First-principles data

Formula & Space group & System & Functional & Remark & Result \\
\hline
wurtzite GaN alloyed with Mg and Nb at 4.17% and 2.08% of the cation sites, respectively & - & unstressed, disorder represented by a single Ga45Mg2NbN48 quasirandom cell & r2SCAN+rVV10 & this method missed its lab check & ε∞ perpendicular to c 5.46; electronic contribution-only relative permittivity ε∞,33, 3 ∥ c 5.65 \\
amorphous SiO2 surface at a coverage of 4.1 OH per nm² & - & C atom (in a molecule with no bond to the surface; bonded to 2 H and 2 C) of intact adsorbed (3-aminopropyl)triethoxysilane, adsorbed at an areal density of 0.69/nm² & r2SCAN on r2SCAN+rVV10 geometries & one small patch, and a learned potential made the glass; the surface is metastable, as it has a lower form & ground-state Bader charge of C 0.04 e; atoms-in-molecules (AIM) charge on C with the core vacancy present and its charge counted -1.07 e; adsorbate's uptake of Bader electrons in response to core ionisation (overstates the charge transfer) 0.06 \\
adsorbed CH3CH(CH3)NCCH3 on Al-terminated θ-CuAl2(001) & - & - & r2SCAN+rVV10//rev-vdW-DF2 & the same calculation in rev-vdW-DF2 missed its lab check & energy of formation from CH4(g), NH3(g) and H2(g) 3.78 eV \\
interstitial H in amorphous InGaZnO4 (cooled at 3 K/ps) & - & Fermi level at the conduction band minimum, against ½H2 & HSE & a learned potential made the glass; the activation energy is too high, to judge by measurements & std. dev. over samples of the combined lowest formation energy and long-range migration barrier, charge +1 0.07 eV \\
CpH adsorbed on Al/Ni-terminated NiAl(110) precovered with 6.4 Al(CH3) per nm² & - & 0.94 nm² of surface per periodic cell & rev-vdW-DF2 & - & maximum C-C bond length within the adsorbate 1.50 angstrom \\
diamond cubic Si & Fd-3m & O_{Si}, charge -1, C2v symmetry, local vibrational mode: the highest of 2, an asymmetric Si-O-Si stretch & RPBE at r2SCAN's lattice & - & harmonic wavenumber for a supercell of 64 lattice sites with single-k-point sampling 828 cm⁻¹ \\
beta-Si3N4 & - & Hf_{Si}, spin state with total moment 0 μB for defect charge 0 and 1 μB for defect charge -1 & r²SCAN & such values missed their lab check & FWHM at 0 K of the luminescence from hole capture by a centre of charge -1 0.59 eV \\
Ta2N & P-3m1 & r2SCAN lattice parameters and atomic positions & LAK & - & average Fermi velocity 8.13 ×10⁵ m/s \\
indium zinc oxide (amorphous, 1 In per 5 Zn) & - & O atom (bonded to 2 In and 1 Zn; to 2 In and 2 Zn without the defect; 1.91 Å from the defect) at an O vacancy holding two H (charge +2; as one H on metal and a hydroxyl; the missing O was bonded to 3 In; nearest metals In at 2.1 Å, In at 2.2 Å, In at 2.9 Å, Zn at 3.5 Å and In at 3.6 Å) & LAK on r2SCAN geometries & such values missed their lab check; a learned potential made the glass & C_Q (e²qQ/h) of ¹⁷O -5.11 MHz \\
gaseous Mo(NtBu)2(NH2)2⁻ & - & doublet, anion of: diamidobis(tert-butylimido)molybdenum & ωB97X-D3(BJ) & - & highest Hirshfeld spin population on one tert-butylimido ligand 0.03; spin population per NH2 ligand (Hirshfeld) 0.07 \\
amorphous In-Ga-Zn oxide (In:Ga:Zn = 2:2:1) & - & O atom (bonded to 1 In and 2 Ga; 3.22 Å from the defect) at interstitial H (charge +1; as a hydroxyl; nearest metals Ga at 2.3 Å, Zn at 2.5 Å, Zn at 2.9 Å, In at 3.0 Å and In at 3.1 Å) & r²SCAN & not checked against measurements; a learned potential made the glass; without the cell's charged background, about 0.2 eV higher per unit of positive charge; with the core hole its sign may differ & ΔEB(O 1s, initial state) with respect to the pristine-film O average -0.21 eV; defect-induced initial-state shift in the O 1s binding energy of the same atom 0.03 eV \\
2×1-reconstructed clean Ge(001) surface at −1.5% biaxial in-plane strain & - & reaction Ge2H6(g) → GeH3* + GeH3* (dissociative adsorption; the two halves go to facing atoms of two dimer rows) at whichever two nearby dimer atoms give the lowest path (bare Ge and bare Ge), cell cross-section 2.48 nm² parallel to the surface & r2SCAN+rVV10 & - & Ge-Ge distance at the transition state (a bond that the reaction forms, shorter of two) 2.70 Å; Ge-Ge distance at the transition state (a bond that the reaction forms, longer of two) 2.95 Å; transition-state interatomic distance of the Ge–Ge bond broken in the reaction 2.70 angstrom; lower bound on the imaginary frequency of the transition state 115 cm⁻¹ \\
BCl2 adsorbed on the hydroxylated α-Al2O3 (0001) surface (15.3 bridging OH nm⁻²) & - & not dissociated, surface concentration 0.73E14 cm-2 & r2SCAN+rVV10 & - & q_ads (Bader, net) 0.05 e; adsorbate-induced shift of the vacuum level 1.06 eV; modulus of the adsorbate's Hirshfeld-projected spin magnetic moment 0.80 Bohr magnetons \\
SnCl4 adsorbed on hydroxylated monoclinic HfO2(-111), with 2.3 terminal OH and 2.3 bridging OH per nm² & - & coverage 0.76 per nm², intact & r2SCAN+rVV10 & a bond of the surface opens & distortion energy of the surface on adsorption 1.40 eV; ΔE_def of the adsorbate 1.78 eV; interaction energy between the deformed adsorbate and the deformed surface -5.35 eV; nonlocal correlation contribution to the adsorption energy (dispersion) -0.64 eV; ΔZPE_ads 0.03 eV; highest harmonic ν̃ of the adsorbate 373 cm⁻¹ \\
single N atom adsorbed on a suspended 2H-WS2 monolayer & - & - & dielectric-dependent range-separated hybrid r2SCAN & - & preferred charge state when the Fermi level lies at the middle of the band gap 0.00 e; most positive thermodynamically stable charge 1 e; lower end of the range of stable charges -1 e \\
dissociation of adsorbed CH3C(O)CHCHCHCH into adsorbed CH3C(O)CHCHCHC and H on Rh(211) & - & - & optB88-vdW//rev-vdW-DF2 & not checked against measurements & ΔE_rxn (species adsorbed separately) -0.56 eV \\
gas-phase dissociative ionization e⁻ + dmap → (CH3)2NCH2C(O)CH3⁺ + H + 2 e⁻ & - & parent molecule: 1-dimethylamino-2-propoxyl radical & r2SCAN-D4//ωB97X-D3(BJ) & not checked against measurements & thermodynamic energy threshold E_thr at 0 K 8.19 eV \\
cubic diamond (C) & - & F_{C}, spin state with total moment 1 μB for defect charge 0 and 2 μB for defect charge -1 & DD-r2SCAN & may be a broken-symmetry spin state; such values missed their lab check & vertical transition energy for radiative electron capture, initial charge state 0 1.72 eV; E_abs for electron photoemission to the conduction band from q = -1 (vertical) 1.89 eV; vertical optical emission energy, defect to valence band, charge -1 before capture 3.70 eV; vertical absorption energy for exciting a valence band electron to the defect at charge 0 3.87 eV \\
V_O near the a-HfO2/a-SiO2 interface & - & 1.2 Å into the amorphous HfO2 from interface 1, total charge +2, reaction: H in the O vacancy + H on a nearby anion → the vacancy + H2 & HSE & one path at one site in one model; an end point may not be fully relaxed; may include a change elsewhere in the stack; the reactants have a lower arrangement; not checked against measurements & forward energy barrier 0.74 eV; ΔE = E_final − E_initial -0.15 eV \\
surface dissociation step CHNH2* + * → CHNH* + H* on Al/Rh-terminated RhAl(110) & - & - & harmonic transition-state theory on r2SCAN+rVV10//rev-vdW-DF2 & the same calculation in rev-vdW-DF2 missed its lab check on barriers & log10(kf/s⁻¹) at 200 °C 6.0; log10(kf/s⁻¹) at 300 °C 7.3; log10(kf/s⁻¹) at 400 °C 8.1; log10 of the reverse rate constant in s⁻¹ at 300 °C, per site at unit coverages 2.3 \\
the aqueous cleavage of the Nb-N bond of NbO(OH)2-NHNbO(OH)2 (a cluster model of the oxidised surface of a nitride of Nb) by HCl & - & 3 further explicit waters, etchant at 1 mol/L, its parts already together, a path on which the metal first binds the new group & B3LYP-D4/C-PCM & this method missed its lab check; rough, as its top isn't a saddle; the metal has fewer neighbors than in many solids, so may react far more easily than its film; the metal may hold too few waters; ωB97M-V's barriers on metals are below measured ones; forms with a further bridge, which can be much lower, were left out & G(top) − G(bottom) at 25 °C for the two points that set the ωB97M-V barrier 19.8 kJ mol⁻¹ \\
a-In–Ga–Zn–O with cation ratio In:Ga:Zn = 10:1:1 & - & O atom (bonded to 3 In and 1 Ga at 2.09 to 2.24 Å), defect-free, melt-quenched sample 4 & HSE06 on r2SCAN geometries & such values missed their lab check; a learned potential made the glass; the sign means little, as η is near 1 & C_Q (e²qQ/h) of ¹⁷O 2.15 MHz \\
missing O atom with S added, near the boundary of amorphous SiO2 on amorphous InGaZnO4 & - & 0.8 Å from interface 1 on the amorphous InGaZnO4 side & TASK & one site in one model; a metastable level in HSE06; the same calculation in HSE06 missed its lab check & trap energy ET − EV for the +2/+1 transition, with respect to the a-InGaZnO4 valence band 1.21 eV \\
freestanding (001)-oriented tetragonal Hf0.5Zr0.5O2 (P42/nmc) thin film with a thickness of 6 cation layers & - & indexed with a = 3.6 Å, b = 3.6 Å, c = 5.2 Å, alternating Hf/Zr layers, coverage of 2 H2O per 26 Å² surface cell on each side & one-shot HSE06 on r2SCAN+rVV10 orbitals and geometries & not checked against measurements; it may have no barrier to the lower form; sensitive to the arrangement of H; only metastable & shift in bulk-based ionization potential from the bare-slab value (averaged over both surfaces) -1.62 eV \\
gaseous ZrFCl⁺ & - & doublet, cation of: chlorofluorozirconium & ωB97X-D3(BJ) & - & Zr partial atomic charge (Hirshfeld) 1.23 e; F partial atomic charge (Hirshfeld) -0.18 e; Cl partial atomic charge (Hirshfeld) -0.05 e; Hirshfeld spin on Zr 0.98; Hirshfeld spin on F 0.01; Hirshfeld spin on Cl 0.02 \\
gas-phase dissociative ionization e⁻ + Si(OH)(OtBu)3 → Si(OtBu)3⁺ + OH + 2 e⁻ & - & - & ωB97M-V//ωB97X-D3(BJ) & not checked against measurements & thermodynamic energy threshold E_thr at 0 K 11.22 eV \\
gaseous PdOF⁻ & - & triplet, anion of: fluorooxopalladium & ωB97X-D3(BJ) & - & harmonic wavenumber of normal mode 1 of 4 in order of increasing frequency 149 cm⁻¹; harmonic wavenumber of normal mode 2 of 4 in order of increasing frequency 151 cm⁻¹; harmonic wavenumber of normal mode 3 of 4 in order of increasing frequency 474 cm⁻¹; harmonic wavenumber of normal mode 4 of 4 in order of increasing frequency 791 cm⁻¹ \\
Ru(0001) with a quarter monolayer of atomic oxygen adsorbed at hcp hollows in a (2×2) arrangement & - & I atom (bonded to 3 Ru of the surface; one of 3 alike) of reacted TiI4 (split into ITi (on O and Ru) and 3 × I (on Ru)), adsorbed at an areal density of 0.99/nm² & RPBE ΔSCF on r2SCAN+rVV10 geometries & its lab check passed, but had no case like this; other products may be lower & Fermi-referenced I 3d5/2 XPS binding energy calibrated to a single measured peak 619.76 eV \\
a-In–Ga–Zn–O with cation ratio In:Ga:Zn = 5:1:6 & - & O atom (bonded to 2 In and 1 Zn; 3.96 Å from the defect) at interstitial H (charge -1; as a hydroxyl; nearest metals Zn at 2.3 Å, In at 2.6 Å, In at 2.8 Å, Zn at 2.9 Å and In at 2.9 Å) & r²SCAN & not checked against measurements; a learned potential made the glass; it may ionize in a larger cell; metals trap two of the electrons, and in HSE06 such forms are almost never as stable as charge +1; without the cell's charged background, about 0.2 eV higher per unit of positive charge; with the core hole its sign may differ & ΔEB(O 1s, initial state) with respect to the pristine-film O average -0.58 eV; defect-induced initial-state shift in the O 1s binding energy of the same atom -0.41 eV \\
a single W adatom on Cu(100) & - & unreacted with the surface & r2SCAN+rVV10 & this method missed its lab check & Eb = E_slab + E_atom − E_slab+atom 3.53 eV \\
thermal ALD of Al3Ti on Al-terminated Al3Ti(110) from Ti(CH3CH(CH3)O)4, then Al(C2H5)3 & - & doses: 10 Pa for 2 s then 100 Pa for 10 s, with 5 s purges & a mean-field microkinetic model on optB88-vdW//rev-vdW-DF2 (worse than guessing on published processes) & this model missed its lab check; the model has no sink for the precursor's carbon, so any that stays limits growth; saturation is unsure, as dense layers rebuild the surface; no growth of Al3Ti, with solid Al2O3 favoured; that may be false, as this functional puts deposition too far uphill; the co-reactant alone keeps depositing its own metal & net growth per cycle (GPC) of Al at 400 °C 0.00 atoms/nm²; net growth per cycle (GPC) of Ti at 400 °C 0.00 atoms/nm² \\
Si0.5Ge0.5(100)(2×1) with one H per dimer atom, after H-to-Br exchange of 3.3 H/nm² & - & reaction H(surface) + HBr(g) → Br(surface) + H2(g), simulation cell with a 1.23 nm² cross-section parallel to the surface & RPBE//r2SCAN+rVV10 & r2SCAN+rVV10 missed its lab check on metals; one random arrangement of the alloy & integral reaction energy at this coverage, averaged from zero coverage -0.70 eV; mean energy change of the reaction on going from 1.6 nm⁻² to this coverage -0.69 eV \\